{"compound": "nitrided SiO2 on Si(001)", "system": "N dangling bond (backed by two Si) with added F (charge 0; 2.1 Å into the amorphous SiO2 from the interface; nearest its centre are F at 0.7 Å, N at 0.7 Å and Si at 2.1 Å) in a stack", "method": "PBEsol on HSE06 geometries", "remark": "atoms' shifts narrowly missed their lab check; one small model of the interface", "initial-state N 1s binding-energy shift caused by the defect (one atom 0.7 Å from the defect's centre) [eV]": 2.04, "initial-state Si 2p binding-energy shift caused by the defect (mean over 2 atoms 2.1 Å from the defect's centre) [eV]": 0.18, "initial-state O 1s binding-energy shift caused by the defect (one atom 2.8 Å from the defect's centre, the lower in value of 2 sorts there) [eV]": 0.00, "initial-state O 1s binding-energy shift caused by the defect (mean over 2 atoms 2.8 Å from the defect's centre, the higher in value of 2 sorts there) [eV]": 0.17, "initial-state O 1s binding-energy shift caused by the defect (one atom 2.9 Å from the defect's centre) [eV]": 0.14, "initial-state O 1s binding-energy shift caused by the defect (one atom 3.0 Å from the defect's centre, the lower in value of 2 sorts there) [eV]": -0.26}
{"compound": "Si2N2O on Si(001)", "system": "N vacancy (charge +1; 0.7 Å into the amorphous Si2N2O from the interface; nearest its centre are O at 0.4 Å, Si at 1.6 Å and Si at 2.1 Å) in a stack", "method": "PBEsol on HSE06 geometries", "remark": "atoms' shifts narrowly missed their lab check; one small model of the interface; atoms move off their sites", "initial-state N 1s binding-energy shift caused by the defect (one atom 3.6 Å from the defect's centre) [eV]": 0.02, "initial-state Si 2p binding-energy shift caused by the defect (one atom 3.6 Å from the defect's centre) [eV]": 0.03, "initial-state O 1s binding-energy shift caused by the defect (one atom 3.8 Å from the defect's centre) [eV]": 0.36, "initial-state Si 2p binding-energy shift caused by the defect (one atom 3.9 Å from the defect's centre) [eV]": 0.00}